First-principles data

Pd6Pt2Fe in C2/m (under +1.5% shear between [001] and [010]) was studied in HSE06 hybrid DFT, where its computed bandgap equals 0.00 eV.
Within LAK, H4CuO2F2 in C2/m is found to have a computed bandgap of 1.73 eV.
Within HSE06+D3(BJ), Te4As3PSe2 in Cm (lattice fixed to that of Te4As3PS2) is found to have a computed bandgap of 0.55 eV.
Within HSE06 hybrid DFT, Mg2CdHf in P4/mmm (lattice fixed to that of TiCdMg2) is found to have a computed bandgap of 0.00 eV.
Within OFR2, SnAu2Sb in P-6m2 is found to have a computed bandgap of 0.00 eV.
cubic sodium selenoantimonate was studied in GW (G0W0@PBE), where its computed bandgap equals 2.04 eV.
TiTe5 in Cmmm was studied in HSE03, where its computed bandgap equals 0.00 eV.
InSc3La4O12 in P-1 was studied in AM05, where its computed bandgap equals 4.03 eV.